compound	space group	system	method	remark	energy of formation [eV/atom]
orthorhombic PbSn2HgTe4	Imma, #74	62% unlike-species pairs, Imma ordering	HSE	doubtful: it includes the strain energy of another functional's geometry	-0.2
tetragonal CO2	P42/mnm, #136	-	LDA	doubtful: it includes the strain energy of another functional's geometry	-1.4
rhombohedral ZnMoH6	R-3m, #166	-	GGA-PBEsol	-	0.3
orthorhombic Ba2HfZrF12	C222, #21	-	GGA-PBEsol	-	-3.9
tetragonal PtPd2Al	P4/mmm, #123	-	HSE	doubtful: it includes the strain energy of another functional's geometry	-0.8
monoclinic KSbCl4	C2/m, #12	-	rev-vdW-DF2	-	-1.4
tetragonal V2Ir3Zn	P4/mmm, #123	-	GGA-PBEsol	-	-0.4
monoclinic Au2ZnSiS4	Pc, #7	-	r²SCAN	-	-0.5
tetragonal FeCoNi4Zn2C2	I4/mmm, #139	-	r²SCAN	-	0.0
rhombohedral InB4P3As2	R3m, #160	-	r2SCAN+rVV10	-	-0.1
tetragonal Ni9AuSi2	P4/mmm, #123	-	GGA-PBEsol	-	-0.3
tetragonal TaAu	P4/mmm, #123	-	r²SCAN	-	0.0
trigonal Hf2C	P-3m1, #164	-	TPSS	doubtful: it includes the strain energy of another functional's geometry	-0.7
orthorhombic Ti2P	Pnma, #62	-	rev-vdW-DF2	doubtful: it includes the strain energy of another functional's geometry	-1.1
hexagonal Ti4AlC2O	P-6m2, #187	-	RPA@r2SCAN	-	-1.3
rhombohedral PtCo2Ni2Si10	R3m, #160	-	MACE-MPA-0 (machine-learned potential)	-	-0.4
triclinic Mg3ZnGa2P2N8	P1, #1	-	AM05	doubtful: it includes the strain energy of another functional's geometry	-0.9
cubic TiPtNiMg	F-43m, #216	-	RPA@r2SCAN	-	-0.6
rhombohedral ZnInSbTe	R3m, #160	-	HSE	doubtful: it includes the strain energy of another functional's geometry	-0.4
rhombohedral Sr3Bi2O4Te2	R-3m, #166	-	r2SCAN+D3(BJ)	doubtful: it includes the strain energy of another functional's geometry	-1.8
SrFeRhAs2	C2	-	PET-OMat-S (machine-learned potential)	-	-0.7
rhombohedral Cd7SSe4Te2	R-3m, #166	-	MACE-MPA-0 (machine-learned potential)	-	-0.4
tetragonal YIr2Ge2	P4/nmm, #129	-	r²SCAN	-	-0.8
triclinic C10H8ClNO2S	P-1, #2	-	r²SCAN	doubtful: it includes the strain energy of another functional's geometry	-0.1